rev-vdW-DF2 gives 1,3-butadiene adsorbed on bare Cu(111) (molecular adsorbate, areal density 1.14 nm⁻²) a shortest bond from adsorbate C to surface Cu of 2.21 Å.